DFT results

Formula	Symmetry	Method	Result
CsKTl2Br4	P2/m	r²SCAN+rVV10 shifted to the HSE06 gap	optical absorption edge at 1 μm⁻¹ (direct transitions only) 4.36 eV; theoretical onset energy in excess of the band gap E_g 0.58 eV; optical absorption edge at 10 μm⁻¹ (direct transitions only) 4.94 eV; linear absorption coefficient (direct transitions, 589 nm) 0.00 per μm; ideal solar conversion efficiency of a 0.5 micron thick PV cell without phonon-assisted absorption 0.0 %
BeCN2	Cm	r²SCAN+rVV10	average volume per atom 8.9 Å3/atom
La2AlTe	Cmcm	r²SCAN+rVV10	E_form -1.12 eV atom⁻¹
BiMnVO5	P-1	r²SCAN+U	average Bader charge of Bi 1.98 e; average Bader charge of Mn 1.60 e; average Bader charge of V 2.25 e; average Bader charge of O -1.17 e
U2FeAl20	I-42m	r2SCAN	electric field gradient V_zz at Fe 2.87 ×10²¹ V/m²; Fe-site field-gradient asymmetry parameter 0.17
SmNiP	P63/mmc	r2SCAN	reflectance at 450 nm 29 %; reflectance at 550 nm 33 %; reflectance at 633 nm 46 %; reflectance at 650 nm 49 %
Ba4SrAu4	C2/m	r2SCAN	luminous transmittance of a 10 nm thick film 56 %; spectral width of the indefinite-permittivity range 0.00 eV; average interband contribution to Im(ε) in the 800–2500 nm range 26
Mg3MnPd6	P21/m	r2SCAN	average Bader volume of Mg 5.4 Å³; average Bader volume of Mn 11.5 Å³; average Bader volume of Pd 21.0 Å³